| Formula | Symmetry | System | Functional | Remark | Theoretical energy band gap [eV] |
|---|---|---|---|---|---|
| CdI4Pb | C2/m | two-dimensional structure, 2-layer slab | r2SCAN+rVV10 | - | 2.58 |
| SnHgS2 | P-3m1 | - | SOGGA | - | 0.18 |
| AgNaO7Te2 | Imma | - | HSE | doubtful | 0.85 |
| Pd2AgGa | P4/mmm | (110) surface, 8.2 Å film | r²SCAN | - | 0.00 |